{"formula": "perovskite SrTiO₃ supercell of 8 formula units with 1 Ti replaced by Zn and 1 O removed", "case": "most stable configuration found, fully relaxed, P1 symmetry, pseudocubic a ≤ b ≤ c", "xc": "GGA-PBEsol", "remark": "not checked against measurements", "length of lattice vector a [Å]": 3.881, "cell length b [Å]": 3.893, "c-axis lattice constant [Å]": 3.909, "cell volume divided by the number of formula units [Å3]": 59.06, "mean angle subtended at a shared anion by adjacent octahedral cations [°]": 171.0}
{"formula": "La,Ge-codoped polar orthorhombic (Pca2_1) ZrO₂ with La on 12.5% and Ge on 6.25% of the cation sites and compensating vacancies on 3.12% of the O sites", "case": "relaxed lattice parameters and positions (zero stress), one Zr₂₆La₄Ge₂O₆₂ SQS, no configurational averaging", "xc": "r²SCAN+rVV10", "remark": "not checked against measurements; the polar phase is strongly distorted; a more distorted form of the stress-free polar phase is lower", "unit-cell dimension a [Å]": 5.322, "b-axis length [Å]": 5.144, "c-axis lattice parameter [Å]": 5.160}
{"formula": "layered hexagonal (held flat) GaN with Ca on 12.5% of the cation sites and Hf on 12.5% of the cation sites", "case": "stress-free, one quasi-random Ga36Ca6Hf6N48 cell", "xc": "DFT-LDA", "remark": "not checked against measurements", "unit-cell dimension a [Å]": 3.420, "c-axis lattice parameter [Å]": 4.626}
{"formula": "B1 MgO with 1 substitutional Ba on the Mg sublattice per 16-formula-unit supercell", "case": "stress-free, space group Im-3m, pseudocubic axes a ≤ b ≤ c", "xc": "DFT-LDA", "remark": "not checked against measurements", "length of lattice vector a [Å]": 4.285, "cell length b [Å]": 4.285, "c-axis lattice constant [Å]": 4.285, "cell volume divided by the number of formula units [Å3]": 19.66}